1. Au-Cd-In-Ga compound Au7CdInGa2 (C2, #5): DFT (PBEsol) (remark: doubtful: the cell and its end members may not have kept one structure) E_mix (ref. Au7In2Ga2 and Au7Cd2Ga2, both C2/m) 2.046 meV atom⁻¹